| compound | space group | method | result |
|---|---|---|---|
| ThPa2O6 | P-3m1 | DFT-r2SCAN | PDOS(E_F) of thorium 6d orbitals per eV per atom of Th 0.030; PDOS(E_F) of thorium 5f orbitals per eV per atom of Th 0.037; PDOS(E_F) of protactinium 6d orbitals per eV per atom of Pa 0.030; PDOS(E_F) of protactinium 5f orbitals per eV per atom of Pa 1.08; PDOS(E_F) of oxygen 2p orbitals per eV per atom of O 0.012 |
| Al3Cu8Y3 | Immm, #71 | DFT-r2SCAN | PDOS(E_F) of yttrium 4d orbitals per eV per atom of Y 0.84; PDOS(E_F) of copper 3d orbitals per eV per atom of Cu 0.11; PDOS(E_F) of aluminum 3p orbitals per eV per atom of Al 0.55 |
| MoP | I41md | DFT-r2SCAN | PDOS(E_F) of molybdenum 4d orbitals per eV per atom of Mo 1.04; PDOS(E_F) of phosphorus 3p orbitals per eV per atom of P 0.093 |
| Sn4Cu4Er3 | C2/m, #12 | DFT-r2SCAN | PDOS(E_F) of erbium 5d orbitals per eV per atom of Er 0.36; PDOS(E_F) of copper 3d orbitals per eV per atom of Cu 0.066; PDOS(E_F) of tin 5s orbitals per eV per atom of Sn 0.012; PDOS(E_F) of tin 5p orbitals per eV per atom of Sn 0.17 |
| Y2AlSb | Amm2 | r2SCAN+rVV10 | PDOS(E_F) of yttrium 4d orbitals per eV per atom of Y 0.79; PDOS(E_F) of aluminum 3p orbitals per eV per atom of Al 0.28; PDOS(E_F) of antimony 5s orbitals per eV per atom of Sb 0.006; PDOS(E_F) of antimony 5p orbitals per eV per atom of Sb 0.086 |
| CuLaON | P4/nmm, #129 | DFT-r2SCAN | PDOS(E_F) of lanthanum 5d orbitals per eV per atom of La 0.056; PDOS(E_F) of lanthanum 4f orbitals per eV per atom of La 0.013; PDOS(E_F) of copper 3d orbitals per eV per atom of Cu 0.15; PDOS(E_F) of oxygen 2p orbitals per eV per atom of O 0.009; PDOS(E_F) of nitrogen 2p orbitals per eV per atom of N 0.22 |
| AuNb2Zr2 | I4/mmm, #139 | DFT-r2SCAN | PDOS(E_F) of zirconium 4d orbitals per eV per atom of Zr 0.88; PDOS(E_F) of niobium 4d orbitals per eV per atom of Nb 0.81; PDOS(E_F) of gold 5d orbitals per eV per atom of Au 0.12 |
| Fe2USi2 | I4/mmm, #139 | DFT-r2SCAN | PDOS(E_F) of uranium 6d orbitals per eV per atom of U 0.32; PDOS(E_F) of uranium 5f orbitals per eV per atom of U 0.74; PDOS(E_F) of iron 3d orbitals per eV per atom of Fe 0.46; PDOS(E_F) of silicon 3p orbitals per eV per atom of Si 0.14 |
| Zn6AgRh | Pmm2, #25 | DFT-r2SCAN | PDOS(E_F) of rhodium 4d orbitals per eV per atom of Rh 0.51; PDOS(E_F) of silver 4d orbitals per eV per atom of Ag 0.038; PDOS(E_F) of zinc 3d orbitals per eV per atom of Zn 0.006 |
| Ga5Pd | I4/mcm, #140 | DFT-r2SCAN | PDOS(E_F) of palladium 4d orbitals per eV per atom of Pd 0.11; PDOS(E_F) of gallium 4s orbitals per eV per atom of Ga 0.058; PDOS(E_F) of gallium 4p orbitals per eV per atom of Ga 0.15 |
| RuLa5Si2 | Pbam, #55 | DFT-r2SCAN | PDOS(E_F) of lanthanum 5d orbitals per eV per atom of La 0.96; PDOS(E_F) of lanthanum 4f orbitals per eV per atom of La 0.091; PDOS(E_F) of ruthenium 4d orbitals per eV per atom of Ru 0.28; PDOS(E_F) of silicon 3p orbitals per eV per atom of Si 0.21 |
| CuNb2S6 | C2/m | r2SCAN+rVV10 | PDOS(E_F) of copper 3d orbitals per eV per atom of Cu 0.50; PDOS(E_F) of niobium 4d orbitals per eV per atom of Nb 0.47; PDOS(E_F) of sulfur 3p orbitals per eV per atom of S 0.32 |
| Sc4CBiSb | Cmcm, #63 | DFT-r2SCAN | PDOS(E_F) of scandium 3d orbitals per eV per atom of Sc 1.12; PDOS(E_F) of carbon 2p orbitals per eV per atom of C 0.071; PDOS(E_F) of bismuth 6s orbitals per eV per atom of Bi 0.007; PDOS(E_F) of bismuth 6p orbitals per eV per atom of Bi 0.069; PDOS(E_F) of antimony 5s orbitals per eV per atom of Sb 0.007; PDOS(E_F) of antimony 5p orbitals per eV per atom of Sb 0.069 |
| Y3In2Al4 | C2/m | DFT-r2SCAN | PDOS(E_F) of yttrium 4d orbitals per eV per atom of Y 0.61; PDOS(E_F) of indium 5s orbitals per eV per atom of In 0.025; PDOS(E_F) of indium 5p orbitals per eV per atom of In 0.19; PDOS(E_F) of aluminum 3p orbitals per eV per atom of Al 0.17 |
| Sn3Ti5P | P63/mcm, #193 | DFT-r2SCAN | PDOS(E_F) of titanium 3d orbitals per eV per atom of Ti 0.90; PDOS(E_F) of tin 5s orbitals per eV per atom of Sn 0.005; PDOS(E_F) of tin 5p orbitals per eV per atom of Sn 0.081; PDOS(E_F) of phosphorus 3p orbitals per eV per atom of P 0.12 |
| AlRu3Sc2 | P63/mmc, #194 | DFT-r2SCAN | PDOS(E_F) of scandium 3d orbitals per eV per atom of Sc 0.56; PDOS(E_F) of ruthenium 4d orbitals per eV per atom of Ru 0.66; PDOS(E_F) of aluminum 3p orbitals per eV per atom of Al 0.29 |